Mg$_2$Y$_3$Ag (P4/mmm) by PBEsol (remark: without LO-TO splitting) → maximum zone-center phonon frequency (no LO-TO splitting) 230 cm⁻¹
La$_3$P$_2$(11-20) (R-3m), slab thickness = 4.1 Å by HSE06 (remark: doubtful: it includes the strain energy of another functional's geometry) → surface energy 0.91 J/m²
IrNiCu$_2$Ag$_3$ (Cm) by HISS → volume per atom 14.4 A^3/atom
InBPAs (Pmm2) by HSE12s → electronic DOS in a window of about ±0.4 eV centered on the Fermi energy 0.021 states/eV per atom
CdHg2Se2Te (Cmc21), (100) surface, 13.2 Å film by r2SCAN → mean nearest-neighbour (NN) spacing 2.657 Å, film thickness t from the outermost nuclear positions 11.38 Å, shortest interatomic distance 2.563 Å
Sc4Ir2Si, (0001) film, about 15 Å thick (on the ordered crystal's own axes) by HSE06 → electron work function 2.61 eV
Nb2WS6 (C2/m), sheet, 2 layers by r2SCAN+rVV10+SOC → electron work function 5.74 eV
Sc$_3$TaNb$_2$C$_6$ (C2/m) by HSE06 (remark: doubtful: it includes the strain energy of another functional's geometry) → ΔH$_f$ -0.78 eV/atom
MgCd2HgS4 (I-42m), Br substituting for S, 1 in 16 by PBEsol → substitutional energy 0.53 eV
Na$_3$SeH (Pm-3m) by PBEsol+D3(BJ) → longitudinal acoustic velocity (polycrystalline average) 4.891 km/s, S-wave velocity of the polycrystalline material 3.033 km/s, Debye temperature from elastic constants 387.2 K
Hf$_{12}$Zn$_{11}$CoN$_4$ (R3m) by vdW-DF3-opt1 (remark: doubtful: the average over energy may be far from the value at the Fermi level itself, and can even change the other way) → electronic DOS in a window of about ±0.4 eV centered on the Fermi energy 0.581 states/eV per atom
Ti3Mo2 (R-3m), (0001) surface, 13.7 Å film by HSE06 → computed energy band gap 0.00 eV